Computed values

BeKAs (No. 187), using the KBeP cell parameters | HSE06 (remark: without LO-TO splitting) | top zone-centre optical mode 645 cm⁻¹
ZnAu2SiTe4 (No. 82) | HSE06 | average volume per atom 29.2 A^3/atom
In2AlCo6Zr3 (No. 71) | HSE06 (remark: doubtful) | energy relative to the composition-weighted average of ZrCo2Al and ZrCo2In in their Fm-3m forms 0.320 meV per atom
AsCl2Br (P1), at 4 GPa | PET-OMat-S+D3(BJ) (machine-learned potential) (remark: without LO-TO splitting) | top zone-centre optical mode 337 cm⁻¹
La3SbBi2 (Immm) | PBEsol | density of states within about 0.4 eV of the Fermi energy 0.210 states/eV per atom | frequency of the highest optical mode at Γ in the computed cell 138.3 cm⁻¹
Cu2Ca2AsSb (No. 187), (10-10) biaxial strain, ε∥ = +2.4%, ε⊥ = 0 | HSE06 (remark: doubtful) | calculated direct band gap 0.331 eV
Cd2Li2Rb2Se3S (No. 5) | r2SCAN | mean separation ⟨d⟩ between sulfur and its 4 closest neighbors 2.548 Å | mean separation ⟨d⟩ between selenium and its 4 closest neighbors 2.661 Å
GaRbBrCl2 (No. 1) | r2SCAN | E_form -1.66 eV/atom
B2 ScAl (Pm-3m) | vdW-DF-C09 | density of states within about 0.4 eV of the Fermi energy 0.500 states/eV per atom
Mo2HfSi2C5 (No. 156) | PBEsol (remark: without LO-TO splitting) | top zone-centre optical mode 775 cm⁻¹
CoFe4Cr (No. 216) | r2SCAN (remark: without LO-TO splitting) | top zone-centre optical mode 460 cm⁻¹
PbHgAg2Te4 (No. 121) | SG4 | average volume per atom 33.6 A^3/atom
SnGeSTe (R3m), +2.4% biaxial strain in the (0001) plane | MACE-MPA-0 (machine-learned potential) | strain energy per atom 5.383 meV per atom | average in-plane stress (tensile positive) 1.255 GPa
HgNaCs2F6 (No. 225), at 4 gigapascals | optPBE-vdW (remark: doubtful: the average over energy may be far from the value at the Fermi level itself, and can even change the other way) | density of states within about 0.2 eV of the Fermi energy 0.845 states/eV per atom
MgHgZn2Se4 (P3m1) | HSE06 | calculated Eg 1.33 eV
NaAlSe2 (I4/mcm) | PBEsol | E_form -1.01 eV/atom